Calculated properties

Crystal & Theory & Remark & Zr–Br distance in the transition state, breaking bond [Å] & Q_ads^TS (Bader, net) [e] & Zero-point energy correction to the forward activation energy [eV] \\
\hline
ZrBr2* dissociation to ZrBr* + Br* on the (110) face of Al-terminated D0₂₃ (ZrAl3-type) ZrAl3 & rev-vdW-DF2 & the saddle has no imaginary mode on a rigid slab & 3.77 & -0.24 & 0.00 \\